Within LDA, TlAg2AsS4 (I222) (remark: without LO-TO splitting) is found to have a highest zone-center phonon frequency of 386 cm-1.
BaCuBiAs (barium copper bismuth arsenide) (P4/nmm) was studied in SevenNet-0 (machine-learned potential) (remark: without LO-TO splitting), where its highest zone-center phonon frequency equals 157 cm-1.